First-principles data

[optB88-vdW//rev-vdW-DF2] reaction Ru(PhEt)(chd)* + O* → Ru(cyclo[CH2CHCHCHCHCH])(PhEt)* + OH* on Ru(10-15), PhEt: ethylbenzene, chd: 1,3-cyclohexadiene (remark: this method puts whole depositions too far uphill; a bond is so stretched that an adsorbate may be little more than its pieces): energy change of the surface reaction, each species adsorbed on its own = 0.05 eV
[RPBE//rev-vdW-DF2] the reaction CH3CH2C(C)O* + O* → CH3CHC(C)O* + OH* on Mo(321) (remark: not checked against measurements): energy change of the surface reaction, each species adsorbed on its own = 0.70 eV